First-principles data

In the lab, undoped BaO (Fm-3m) shows a band gap of 4.2 eV (single crystal). We ran HSE06 on a Si atom occupying an O lattice site (SiO) in rock-salt BaO (Fm3̄m, #225) (doped with 3.7% silicon) (remark: doubtful: the cells may be in different spin or electronic states, so their differences needn't come from the stated change) and found that its calculated max. energy gap near EF is 1.093 eV and its calculated HOMO-LUMO gap is 1.093 eV.

When a Ge atom occupying a Sb lattice site (GeSb) in Na₄Ag₂PSb (Amm2, #38) (sublattice concentration 1/4) is calculated with HSE06, the calculated max. energy gap near EF is 0.217 eV, the calculated HOMO-LUMO gap is 0.000 eV, the M_tot per cell is 1 μ_B and the maximum spin magnetic moment on a single atom is 0.254 μ_B.